formula, space group, case, method, remark, result
wurtzite GaN, P6₃mc, "complex of interstitial F and Ga-site Cd, charge -1, spin 1/2, about C1 symmetry, nucleus: Ga with 4 N at 1.88 to 1.95 Å, 1.88 Å from the atom with the most spin", DD-PBE0 on HSE06 geometries, -, ⁶⁹Ga quadrupole coupling constant 16.9 MHz; spin density integrated over the atom's Voronoi cell 0.001 electrons
monoclinic Ga₂O₃, -, "complex of the O self-interstitial and Ga-site Ge, charge 0, spin 1/2, on the Ga site with 4 O at a mean 1.84 Å, about C1 symmetry, nucleus: Ga with 6 O at 1.93 to 2.07 Å, 2.89 Å from the atom with the most spin", HSE06 hybrid DFT, this charge is never the stable one, ⁶⁹Ga quadrupole coupling constant -12.0 MHz; asymmetry parameter η 0.45; spin density integrated over the atom's Voronoi cell -0.004 electrons; s contribution to the site's PAW-sphere spin magnetisation -0.001 electrons; PAW-sphere p spin population of the atom -0.003 electrons; atomic d spin population ρd (PAW sphere) -0.001 electrons